When TiCuAl6 [No. 225] is calculated with HSE03, the electronic DOS in a window of about ±0.2 eV centered on the Fermi energy is 0.266 states/eV per atom, the VRH shear modulus G is 61.50 GPa, the modulus of elasticity (Hill average) is 154.5 GPa, the elastic stiffness constant C11 is 168.2 GPa, the elastic stiffness constant C12 is 74.15 GPa and the elastic stiffness constant C44 is 73.60 GPa.

When A15 Zr3Au [Pm-3n] is calculated with rMS-RPBEl, the electronic DOS in a window of about ±0.2 eV centered on the Fermi energy is 0.979 states/eV per atom.

We ran r2SCAN+rVV10 on ordered ZrS0.5SeTe0.5 [No. 156] and found that its electronic DOS in a window of about ±0.2 eV centered on the Fermi energy is 0.147 states/eV per atom.

When SrPdP [No. 109] (-1% [100] uniaxial strain) is calculated with HSE12, the electronic DOS in a window of about ±0.2 eV centered on the Fermi energy is 0.313 states/eV per atom, the strain energy Es is 0.677 meV atom⁻¹ and the uniaxial stress (+ tensile, − compressive) is -0.937 GPa.

When ordered BaZnSi0.5Ge0.5 [No. 187] is calculated with r2SCAN+SOC, the electronic DOS in a window of about ±0.2 eV centered on the Fermi energy is 0.212 states/eV per atom.

We ran r²SCAN on Fe2Pt3Co [No. 12] and found that its electronic DOS in a window of about ±0.2 eV centered on the Fermi energy is 0.394 states/eV per atom, its spin polarisation in the vicinity of the Fermi level is -36.09 % and its maximum atom-resolved spin moment is 3.407 μ_B.

We ran r²SCAN on ZrCoGe2 [P4/nmm] and found that its electronic DOS in a window of about ±0.2 eV centered on the Fermi energy is 0.444 states/eV per atom.

We ran MS-PBEl on AuBPAs [No. 25] and found that its electronic DOS in a window of about ±0.2 eV centered on the Fermi energy is 0.192 states/eV per atom and its average Fermi velocity is 7.497 10⁵ m/s.

We ran HSEsol on Pt2As [I4/mmm] and found that its electronic DOS in a window of about ±0.2 eV centered on the Fermi energy is 0.265 states/eV per atom and its average Fermi velocity is 10.03 10⁵ m/s.

We ran LDA on TaSi3Ge4 [No. 160] and found that its electronic DOS in a window of about ±0.2 eV centered on the Fermi energy is 0.527 states/eV per atom.

When Z-phase TaCrN (biaxially strained by +1% in the (100) plane) is calculated with PBEsol, the electronic DOS in a window of about ±0.2 eV centered on the Fermi energy is 0.340 states/eV per atom, the strain energy Es is 3.799 meV atom⁻¹ and the mean in-plane stress σ∥ (positive = tensile) is 5.547 GPa.

When MgScCu4 [No. 216] (uniaxially strained by +2% along [111], zero transverse strain) is calculated with OFR2, the electronic DOS in a window of about ±0.2 eV centered on the Fermi energy is 0.521 states/eV per atom, the strain energy Es is 2.990 meV atom⁻¹ and the uniaxial stress (+ tensile, − compressive) is 4.056 GPa.

When ordered HgPbAs0.5PSb0.5 [No. 5] (in the unit cell of Cd2Pb2AsP2Sb) is calculated with PBEsol, the electronic DOS in a window of about ±0.2 eV centered on the Fermi energy is 0.137 states/eV per atom.

When ScZrBi [No. 139] is calculated with LDA, the electronic DOS in a window of about ±0.2 eV centered on the Fermi energy is 1.079 states/eV per atom.

We ran PBEsol on ZnMn4S2Te3 [No. 160] and found that its electronic DOS in a window of about ±0.2 eV centered on the Fermi energy is 0.475 states/eV per atom, its spin polarisation in the vicinity of the Fermi level is -45.94 % and its maximum atom-resolved spin moment is 4.300 μ_B.

When In5N2PAs2 [No. 160] (biaxially strained by +2.4% in the (0001) plane) is calculated with HSE06, the electronic DOS in a window of about ±0.2 eV centered on the Fermi energy is 0.058 states/eV per atom, the strain energy Es is 10.44 meV atom⁻¹ and the mean in-plane stress σ∥ (positive = tensile) is 3.071 GPa.

When Hf4CoAg [No. 123] is calculated with LDA, the electronic DOS in a window of about ±0.2 eV centered on the Fermi energy is 0.644 states/eV per atom and the maximum atom-resolved spin moment is 0.000 μ_B.

When Ge2N2S [I4/mmm] is calculated with WC, the electronic DOS in a window of about ±0.2 eV centered on the Fermi energy is 0.408 states/eV per atom.

We ran SCAN+rVV10 on IrCu3 [No. 221] (remark: doubtful) and found that its electronic DOS in a window of about ±0.2 eV centered on the Fermi energy is 0.632 states/eV per atom.

We ran HSE06 on NbMo2Se2Te4 [P3m1] (at 3 GPa) and found that its electronic DOS in a window of about ±0.2 eV centered on the Fermi energy is 0.328 states/eV per atom.

When AgHfPd2 [No. 123] is calculated with HSEsol, the electronic DOS in a window of about ±0.2 eV centered on the Fermi energy is 0.247 states/eV per atom and the average Fermi velocity is 8.291 10⁵ m/s.

We ran HSE06 on VTiCN [P2/m] and found that its electronic DOS in a window of about ±0.2 eV centered on the Fermi energy is 0.308 states/eV per atom.

When HfV3N4 [No. 25] (in the unit cell of HfNb3N4) is calculated with rSCAN, the electronic DOS in a window of about ±0.2 eV centered on the Fermi energy is 0.428 states/eV per atom, the spin polarisation in the vicinity of the Fermi level is 12.35 % and the maximum atom-resolved spin moment is 1.781 μ_B.

When Co2RhAl3 [No. 65] (in the unit cell of Ru2RhAl3) is calculated with HSE06, the electronic DOS in a window of about ±0.2 eV centered on the Fermi energy is 0.229 states/eV per atom.

We ran r2SCAN+rVV10 on τ-MnAl [P4/mmm] and found that its electronic DOS in a window of about ±0.2 eV centered on the Fermi energy is 0.505 states/eV per atom, its average Fermi velocity is 5.423 10⁵ m/s, its spin polarisation in the vicinity of the Fermi level is -44.82 % and its maximum atom-resolved spin moment is 2.857 μ_B. In the lab, MnAl (τ, P4/mmm) shows an ordered moment of 1.94 μB (for Mn).

When Mo3W2Al [No. 123] is calculated with LDA, the electronic DOS in a window of about ±0.2 eV centered on the Fermi energy is 0.973 states/eV per atom.

We ran PBEsol+SOC on MnIrCoSi [F-43m] (at 12 GPa) and found that its electronic DOS in a window of about ±0.2 eV centered on the Fermi energy is 0.298 states/eV per atom, its maximum atom-resolved spin moment is 3.206 μ_B and its magnitude of the largest atomic orbital magnetic moment is 0.052 μ_B.

We ran PBEsol on TiAu2Zn [P4/mmm] and found that its electronic DOS in a window of about ±0.2 eV centered on the Fermi energy is 0.794 states/eV per atom, its average Fermi velocity is 4.793 10⁵ m/s, its VRH shear modulus G is 34.87 GPa, its modulus of elasticity (Hill average) is 97.12 GPa, its elastic stiffness constant C11 is 161.9 GPa and its elastic stiffness constant C12 is 146.6 GPa.

When SrIr2Zn [No. 166] is calculated with HSE03+SOC, the electronic DOS in a window of about ±0.2 eV centered on the Fermi energy is 0.532 states/eV per atom and the average Fermi velocity is 3.767 10⁵ m/s.

When Ba2InSi3 [No. 8] is calculated with BEEF-vdW, the electronic DOS in a window of about ±0.2 eV centered on the Fermi energy is 0.326 states/eV per atom.

We ran PBEsol on ordered Zr0.5Ti0.5Si [No. 38] and found that its electronic DOS in a window of about ±0.2 eV centered on the Fermi energy is 0.326 states/eV per atom, its average Fermi velocity is 3.834 10⁵ m/s, its VRH shear modulus G is 93.81 GPa, its modulus of elasticity (Hill average) is 233.2 GPa, its direction-averaged Drude plasma frequency is 3.216 eV and its direction-averaged ρλ is 23.42 10⁻¹⁶ Ω m².

When Ti3MoRu2 [No. 65] is calculated with revTPSS, the electronic DOS in a window of about ±0.2 eV centered on the Fermi energy is 0.771 states/eV per atom.